Within LAK on r²SCAN geometries, an In atom (bonded to 6 O; 3.64 Å from the defect) at interstitial H (charge +1; as a hydroxyl; nearest metals Zn at 2.4 Å, In at 2.5 Å, Zn at 2.5 Å, In at 2.9 Å and Zn at 3.1 Å) in amorphous indium-zinc oxide (2:1 In:Zn) (remark: such values missed their lab check, which had only other elements; a learned potential made the glass) is found to have a C_Q(¹¹⁵In) of 97 MHz.

An In atom (bonded to 5 O; 2.86 Å from the defect) at interstitial H (charge -1; as a hydroxyl; nearest metals Ga at 2.5 Å, In at 2.7 Å, In at 2.9 Å, In at 2.9 Å and In at 2.9 Å) in a-In–Ga–Zn–O with cation ratio In:Ga:Zn = 10:1:1 was studied in LAK on r²SCAN geometries (remark: such values missed their lab check, which had only other elements; a learned potential made the glass; metals trap two of the electrons, and in HSE06 such forms are almost never as stable as charge +1), where its C_Q(¹¹⁵In) equals 183 MHz.

An In atom (bonded to 6 O; 3.49 Å from the defect) at an O vacancy with one H 3.2 Å away (charge -1; as H on metal; the missing O was bonded to 1 In, 1 Ga and 2 Zn; the metals nearest to the vacant site are Ga at 1.5 Å, In at 1.9 Å, Zn at 2.2 Å, In at 3.0 Å and In at 3.6 Å) in a-In–Ga–Zn–O with cation ratio In:Ga:Zn = 2:1:2 was studied in HSE06 on r²SCAN geometries (remark: such values missed their lab check, which had only other elements; a learned potential made the glass; metals trap two of the electrons, and in HSE06 such forms are almost never as stable as charge +1), where its C_Q(¹¹⁵In) equals 257 MHz.

An In atom (bonded to 6 O; to 5 O without the defect; 3.91 Å from the defect) at an O vacancy (charge +2; the missing O was bonded to 2 In and 1 Ga; nearest metals Ga at 2.2 Å, In at 2.5 Å, Ga at 2.5 Å, In at 2.9 Å and In at 3.5 Å) in amorphous indium-gallium oxide (1:2 In:Ga) was studied in HSE06 on r²SCAN geometries (remark: such values missed their lab check, which had only other elements; a learned potential made the glass), where its C_Q(¹¹⁵In) equals -114 MHz.